DFT results

- TiMoN (P3m1), on the lattice of TiMoC: PBE theoretical band gap 0.0 eV
- ordered W₀.₅Mo₀.₅O₃ (P4mm), +1.5% (001) biaxial strain: rSCAN theoretical E_g (direct) 0.316 eV
- Mg3CdZn2Se6 (P3m1): r2SCAN formation energy per atom -1.1 eV per atom
- Ag1 Bi1 Li2 (F4̄3m), uniaxial strain ∥ [001]: +1.5%: WC near-Fermi-level density of states (DOS, window half-width ≈ 0.2 eV) 0.067 states/eV per atom
- Br4 Cu1 Na3 (P4̄3m): PW91 conduction-band effective mass 0.35 m0
- Hf1 O5 W1 (Pm): MACE-MPA-0 (machine-learned potential) (remark: without LO-TO splitting) highest-frequency Γ mode without LO–TO splitting 836 cm^-1
- Hg1 Se1 Te2 Zn2 (P3m1), +4.5% (101̄0) biaxial strain: r2SCAN (remark: without LO-TO splitting) highest-frequency Γ mode without LO–TO splitting 191 cm^-1
- Al3 N2 P1 (P3m1): LDA theoretical band gap 0.0 eV
- Ca3ScCrO6 (R-3c): PBE+U a-axis lattice constant 9.333 Å, unit cell dimension c 10.82 Å
- Au1 Cl6 Li5 (R3): PBE average volume per atom 22 Å³ per atom
- Mn1 O4 Sn1 Sr1 (P2₁2₁2₁): PBE+U magnetic moment 0.0 μ_B/atom
- ordered Mg₀.₅Zn₀.₅O (R3̄m), +2% strain along the [11̄00] axis, no transverse cell relaxation: PET-OMAD-S (machine-learned potential) (remark: without LO-TO splitting) highest-frequency Γ mode without LO–TO splitting 519 cm^-1
- titanium mononitride (TiN) (Fm3̄m), at 9 GPa: MS2 elastic constant C44 177.5 GPa, Hill-averaged Poisson ratio 0.237, polycrystalline longitudinal elastic wave velocity v_l 10.73 km/s, speed of sound (shear waves, polycrystal) 6.298 km/s, Debye temperature derived from elastic moduli 991.1 K [experiment: TiN (B1, Fm-3m) at ambient pressure: Debye temperature = 636 K (calorimetric, computed per mole of metal atoms, not per mole of all atoms, low-temperature specific heat); TiN (Fm-3m) at ambient pressure: Poisson's ratio = 0.25, longitudinal speed of sound = 9.4 km/s (Brillouin scattering), transverse speed of sound = 5.72 km/s (Brillouin scattering); TiN (cubic, Fm-3m) at ambient pressure: C44 = 163 GPa]
- Sn5SeTe4 (C2/m): PBE formation energy per atom -0.3 eV per atom
- B2 Li1 Zn1 (P6̄m2), at 4 GPa: PBE volume strain ε_V -3.768 %
- La8 Te1 (P6̄2m): revPBE near-Fermi-level density of states (DOS, window half-width ≈ 0.2 eV) 1.480 states/eV per atom
- Ca2 O6 Sn1 Zr1 (Pmm2): rigid-ion Morse (force field) min. optical phonon freq. at Γ (imag. as negative) 61.16 cm^-1
- ordered Sn₀.₅Ge₀.₂₅Si₀.₂₅ (C2/m), +1.5% (100) biaxial strain: GFN1-xTB (tight binding) average volume per atom 28 Å³ per atom
- Al1 Ga1 O6 Sc2 (Cm): WC theoretical E_g (direct) 3.896 eV
- C1 N1 Ta1 W1 (Cm): LDA near-Fermi-level density of states (DOS, window half-width ≈ 0.2 eV) 0.103 states/eV per atom
- YSc6AlN8 (C2/m): PBE minimum first-shell coordination distance d_min of Sc 2.176 Å, first-shell Sc bond distance (max.) 2.314 Å
- Al2 B4 N5 P1 (P3̄m1): PBE+D3(BJ) near-Fermi-level density of states (DOS, window half-width ≈ 0.4 eV) 0.230 states/eV per atom
- Hf1 N2 V1 (Imm2): PBEsol near-Fermi-level density of states (DOS, window half-width ≈ 0.2 eV) 0.553 states/eV per atom, avg. Fermi velocity v_F 2.016 10⁵ m/s, spin polarization ratio near the Fermi energy -16.23 %, maximum spin magnetic moment on a single atom 0.368 μB
- C2 N3 Ta2 W3 (P3m1), +1% (0001) biaxial strain: PBE near-Fermi-level density of states (DOS, window half-width ≈ 0.2 eV) 0.167 states/eV per atom, strain energy 5.218 meV per atom, direction-averaged in-plane stress σ_ip (positive for tension) 7.816 GPa